Task: estimate the r²SCAN+rVV10 with HSE06 band edges result for 1L-phosphorene on a Ca2N electrode (remark: the sheet didn't stay whole; this method failed a lab check: a barrier's change between two contacts, against spectra).
Answer: E_c − E_F at the interface 0.338 eV and E_F − E_v at the interface 1.179 eV

Task: estimate the r²SCAN with HSE06 band edges result for a PdCoO2/AlN(0001) stack (remark: this method failed its lab check).
Answer: E_c − E_F at the interface 3.64 eV and E_F − E_v at the interface 1.97 eV